Q: What does DFT-r2SCAN give for an O atom (bonded to 3 In and 1 Zn; to 3 In without the defect; 2.37 Å from the defect) at an O vacancy holding one H (charge +1; as H on metal; the missing O was bonded to 2 In and 1 Zn; nearest metals Zn at 1.8 Å, In at 2.1 Å, In at 2.6 Å, In at 3.7 Å and Zn at 3.8 Å) in amorphous In-Zn-O with In:Zn = 2:1 (remark: such values missed their lab check; a learned potential made the glass; includes a lasting rearrangement of the glass; the sign means little, as η is near 1)?
A: The ¹⁷O C_Q is -4.00 MHz and the EFG asymmetry parameter η is 0.93.

Task: estimate the rev-vdW-DF2 result for the band of the O-H stretch of hydrogen-bonded OH bonded to Si (the higher in wavenumber of 2 such; one mode per cell) at the reacting site after the step Hf-O-H* + ZnEt2 → Hf-O-ZnEt* + C2H6 (earlier: HfCl4 binds at O-H and loses Cl as HCl, then H2O replaces the grafted group's Cl with OH, releasing HCl (three times)) on α-cristobalite SiO2(101) surface with 4.9 single silanol groups per nm² (cell covering 1.6 square nanometres) (remark: such values missed their lab check in r2SCAN+rVV10; the product may have lower forms).
Answer: vibrational frequency in the harmonic approximation 3292 1/cm

Task: estimate the DFT-r2SCAN result for an O atom (bonded to 2 Ga and 2 Zn at 1.89 to 2.05 Å) in amorphous phase of In-Ga-Zn-O with 2:3:1 cation stoichiometry (pristine structure from quench run 6) (remark: such values missed their lab check; a learned potential made the glass).
Answer: ¹⁷O C_Q -1.55 MHz and EFG asymmetry parameter η 0.71

Task: estimate the B2GP-PLYP-D3(BJ)//ωB97X-D3(BJ) result for the gas-phase ion-pair formation e⁻ + Hf(OMe)4(PMe3) → Hf(OMe)3(PMe3)⁺ + OCH3⁻ + e⁻ (remark: not checked against measurements).
Answer: reaction threshold energy from thermochemistry at 0 K 7.40 eV

Task: estimate the ωB97M-V//ωB97X-D3(BJ) result for the reactant adduct in the vapor-phase protolysis step Ta(OH)3I2 + H2O → Ta(OH)4I + HI (spin singlet) (remark: not checked against measurements).
Answer: H(298 K) − ΣH(free reactants, 298 K) -67.7 kJ mol⁻¹

Q: What does DFT-HSE06 give for the (Hf_Al + V_O) complex in corundum (aluminium oxide) (charge -2, spin 1/2, about C1 symmetry, nucleus: Hf with 5 O at 2.10 to 2.33 Å, part of the defect and with the most spin) (remark: hardly checked against measurements for such a metal; the orbital term is left out, and may be large; the isotropic part lacks core polarization)?
A: The ¹⁷⁷Hf isotropic hyperfine parameter a_iso is -8.27 MHz and the dipolar ¹⁷⁷Hf hyperfine coupling constant T (A∥ = a_iso + 2T) is -12.8 MHz.

Task: estimate the LC-ωPBE-D3(BJ)/SMD//B3LYP-D4 with no outer waters result for the aqueous conversion of [Ce(C6H4O2)2(H2O)4]⁻ (distorted dodecahedral, doublet, ligand bound by 4 phenolic O) to [Ce(C6H4O2)2(H2O)3]⁻ (capped trigonal prismatic, doublet, ligand bound by 4 phenolic O) (balanced by liquid water; ligand, in any protonation state: catecholate) (remark: not checked against measurements).
Answer: standard free energy change ΔG° at 25 °C -11.8 kJ mol⁻¹

Task: estimate the TASK on r²SCAN geometries result for BAs (F-43m) at 3.12% S occupancy of the As site (1.1×10²¹ S atoms per cm³) (periodically repeated neutral dopants, lattice constants fixed at the undoped r2SCAN values, no SOC) (remark: the same calculation in HSE06 missed its lab check).
Answer: computed ΔEg on doping (host-like band edges) -0.029 eV

Q: What does PBEsol ΔSCF on r²SCAN+rVV10 geometries give for a surface Cu atom (bonded to O, and to Cl of the adsorbate; 0.5 Å below the adsorbate-free surface's top heavy atom) beside reacted AlMe2Cl (split into CH3AlCl (on Cu and O) and CH3O (with O from the slab, with no bond to the surface)) on bare (111) face of Cu2O (coverage = 0.81/nm2) (remark: its lab check passed, but had no case like this; another termination may be more stable; the surface is metastable, as it has a lower form; its calibration, in a metal, may not carry over; other products may be lower; less sure for a transition metal in a compound)?
A: The binding energy Eb of the copper 2p3/2 level with respect to the vacuum level of the surface without adsorbates (calibrated to one measured line) is 937.87 eV.

Task: estimate the HSE06-D3(BJ)//r²SCAN+rVV10 result for the etch step (*Ge)2(*GeBr)GeBr + HF(g) → (*Ge)2(*GeBr)GeF + HBr(g) (HF replacing Br) on dimerized Ge(100)-(2×1) with one terminal Ge-Br bond per dimer atom (computational cell spanning 1.28 nm² in the surface plane) (remark: its k-points omit Γ, so the gap may be too wide).
Answer: computed E_gap (thin slab, incl. surface states, before reaction) 1.63 eV, vacuum-aligned HOMO level of the starting slab -6.29 eV, LUMO level of the slab before the etch step (E_vac = 0) -4.66 eV, computed transition-state bandgap of the thin slab with surface states 1.53 eV, computed thin-slab band gap including surface states after the reaction step and removal of any gaseous product 1.65 eV and position of the slab's highest occupied electronic level after the step and loss of any gaseous product (vacuum level set to zero) -6.40 eV

Task: estimate the TASK result for a Ge-site vacancy close to the SiO2/Si0.25Ge0.75(001) interface with relaxed Si0.25Ge0.75 (9.0 Å into Si0.25Ge0.75 from interface 2, local environment 3 Ge + 1 Si) (remark: one site in one model; a nearby site is lower; a lower state of another sort isn't counted; not converged with the cell's size; the same calculation in HSE06 missed its lab check).
Answer: effective U for charge state 0 0.30 eV, effective U for charge state -1 0.35 eV and effective U for charge state -2 0.43 eV

Q: What does optB86b-vdW on r²SCAN geometries give for W on Mo's site in Mo3Al (space group Pm-3n) (remark: not checked against measurements)?
A: The solution energy of W relative to bulk W and bulk Mo is 0.22 eV.

Task: estimate the ωB97M-V/SMD//B3LYP-D4 result for the aqueous cleavage of the Si-H bond of SiF3-H by F⁻ with NH4⁺ (with 3 extra water molecules treated explicitly, 1 mol L⁻¹ preassembled etchant, via an associative pathway) (remark: this method missed its lab check; no saddle was found, so a constrained structure stands in for it; in ωB97M-V/SMD it lies below a neighboring minimum, so is no barrier from that side).
Answer: ΔG of TS1 for Si-F bond formation at 25 °C with respect to the separate reactants 27.5 kJ mol⁻¹

Q: What does rev-vdW-DF2 give for an ordered monolayer of the amine C8H19N (R-NH2 → RNH2*, R = octyl) on bare Ir(111) surface (5.24 × 10¹⁴ molecules/cm², 1 per cell) (remark: this kind of calculation missed its lab check)?
A: The adlayer thickness from the outermost atom of the uncoated surface to that of the adsorbates, disregarding hydrogen is 12.0 angstrom.

Q: What does r²SCAN+rVV10 give for an unsupported (101) nanosheet comprising 6 cationic layers of t-ZrO2 (P42/nmc) (indices based on a 3.6 × 3.6 × 5.2 Å cell, 2 H2O uptake on each face, 2 La on the Zr sublattice with 1 O vacancy per 45 Å² cell, dopants in the innermost layers) (remark: not checked against measurements)?
A: The E_sol (from h-La2O3, releasing m-ZrO2) is 0.170 eV per La.

Task: estimate the r²SCAN + T-matrix and Boltzmann transport result for the Zr_Al defect in cubic aluminium antimonide (q = +1, defect density 1×10²⁰ cm⁻³, without phonon-carrier scattering) (remark: this method missed its lab check on dopants that give free carriers; the defect's scattering is probably a little low).
Answer: mean phonon-defect scattering rate at 0.5 THz (force-constant perturbation only) 0.18 ns⁻¹, mean phonon-defect scattering rate at 1 THz (force-constant perturbation only) 4.2 ns⁻¹, mean phonon-defect scattering rate at 1.5 THz (force-constant perturbation only) 63 ns⁻¹, mean phonon-defect scattering rate at 2 THz (force-constant perturbation only) 81 ns⁻¹ and mean phonon-defect scattering rate at 3 THz (force-constant perturbation only) 47 ns⁻¹

Task: estimate the DFT-r2SCAN result for wurtzite GaN alloyed with Zn and Ge at 16.7% and 16.7% of the cation sites, respectively (stress-free, one Ga32Zn8Ge8N48 SQS, homogeneous ferroelectric reversal along the path through the layered-hexagonal nonpolar reference) (remark: not checked against measurements).
Answer: ferroelectric switching barrier 466.4 meV per formula unit, energy of the polarization-reversed state with respect to the starting state, for a fixed dopant arrangement 0.4 meV per formula unit and ferroelectric polarization Ps along c, half of the total reversal 2P_s 133.8 μC cm⁻²

Task: estimate the B2GP-PLYP-D3(BJ)//ωB97X-D3(BJ) result for the gas-phase dissociative ionization e⁻ + S(OtBu)2 → S(OtBu) + OtBu⁺ (rearranged) + 2 e⁻ (remark: not checked against measurements).
Answer: reaction threshold energy from thermochemistry at 0 K 8.55 eV

Q: What does DFT-HSE06 give for the (O_As + Sn_Ga) complex in zinc-blende gallium(III) arsenide (charge +1, spin 1/2, about C3v symmetry, nucleus: Ga with 1 O at 2.03 Å and 3 As at 2.44 to 2.51 Å, 3.82 Å from the atom with the most spin, mean of 3 alike) (remark: this charge is never the stable one; the isotropic part lacks core polarization)?
A: The ⁶⁹Ga isotropic hyperfine coupling is -10.2 MHz and the dipolar hyperfine coupling T(⁶⁹Ga) (A∥ = A_iso + 2T) is 1.86 MHz.

Task: estimate the DFT-r2SCAN result for an O atom (bonded to 1 In and 2 Ga at 1.86 to 2.20 Å) in amorphous In-Ga-O with In:Ga = 1:1 (pristine structure from quench run 8) (remark: such values missed their lab check; a learned potential made the glass).
Answer: ¹⁷O C_Q 4.49 MHz and EFG asymmetry parameter η 0.29

Q: What does DFT-r2SCAN give for an O atom (bonded to 2 Ga and 1 Zn; 3.62 Å from the defect) at interstitial H (charge +1; as a hydroxyl; nearest metals Ga at 2.4 Å, Zn at 2.5 Å, Ga at 2.6 Å, Ga at 3.0 Å and Ga at 3.1 Å) in amorphous Ga-Zn-O with Ga:Zn = 2:1 (remark: such values missed their lab check; a learned potential made the glass)?
A: The ¹⁷O C_Q is 4.10 MHz and the EFG asymmetry parameter η is 0.16.

Q: What does r²SCAN+rVV10//rev-vdW-DF2 give for Rh(CH2CHCH2)(CO)2(ads) → Rh(CO)2(ads) + CH2CHCH2(ads) on H-covered Rh(111), initial H coverage 9.9 atoms nm⁻² (1.01 nm² of surface per periodic cell) (remark: the same calculation in rev-vdW-DF2 missed its lab check on clean surfaces' barriers; the barrier may be too high, as the path starts above the reactants' lowest state; the slab's lower magnetic state isn't used)?
A: The transition-state energy relative to the adsorbed reactant is 1.66 eV, the ETS − E(gas-phase reactant) is -1.86 eV and the transition-state energy relative to that on the clean surface, both referenced to the gas phase is 1.42 eV.

Task: estimate the HISS + one-dimensional multiphonon theory with HSE06 coupling result for C on O's site in hexagonal La2O3 (space group P-3m1) (net spin 1 μB at charge +5 and 0 μB at charge +4, in a metastable form at charge +4) (remark: one charge is never the lowest (negative U); an unsure charge correction; other routes probably dominate; such values missed their lab check badly, and real capture can be far faster).
Answer: direct non-radiative multiphonon capture cross-section for electrons at room temperature, defect initially in charge state +5 2.1e-17 cm²

Task: estimate the binary-encounter-Bethe (BEB) theory on Hartree-Fock orbitals with an ωB97M-V threshold result for gaseous CoCp(CO)(NCMe) (name: (acetonitrile)(carbonyl)(cyclopentadienyl)cobalt) (remark: not checked against measurements; its ionization threshold is unsure; a ground state's spin is unsure).
Answer: 8 eV total electron ionisation (EI) cross-section 0.624 Å², 10 eV total electron ionisation (EI) cross-section 1.40 Å², 12 eV total electron ionisation (EI) cross-section 2.33 Å², 15 eV total electron ionisation (EI) cross-section 3.96 Å², 20 eV total electron ionisation (EI) cross-section 7.83 Å² and 30 eV total electron ionisation (EI) cross-section 14.6 Å²